Computed values

## hafnium niobium molybdenum nitride (HfNbMo2N4) [P3m1], V(Mo)× center (site 1 of 2), supercell size: 32 atoms
DFT-r2SCAN results
average nearest-neighbor outward relaxation at the defect site: 0.098 angstrom
largest atomic shift in the host crystal: 0.114 angstrom